With r2SCAN+rVV10, we obtain for the reaction GeH4(g) → GeH3* + H* (dissociative adsorption; GeH3 goes to the Ga rest atom and H to the Ga adatom) at an adatom and the nearest rest atom (bare Ga and bare Ga) on clean GaN(0001)-(2×2) with Ga adatoms (1.05 nm² cell) a qB(reacting Ge, TS) of 0.99 e and a qB(reacting H, TS) of -0.24 e.
Calculations on the etch step (*O)3GeF + H2O(g) → (*O)2GeF(OH) + *OH (H2O breaking the Ge-O back bond; Ge in place of the reacting Si atom) on α-cristobalite SiO2 cut along the (101) plane and hydroxylated to 4.9 Q³ Si–OH groups per nm² (1.63 nm² cell) with r2SCAN+rVV10 (remark: charges from the smooth valence density) yield an AIM atomic charge of the reacting Ge at the TS geometry of 2.60 e and an AIM atomic charge of the reacting H at the TS geometry of 0.65 e.
Calculations on the reaction Ge (adatom) + In (top layer) → Ge (top layer) + In (adatom) (an adatom's exchange into the top layer) on clean InN(10-10) (1.61 nm² cell) with r2SCAN+rVV10 yield a qB(reacting Ge, TS) of 0.84 e and a qB(reacting In, TS) of 0.75 e.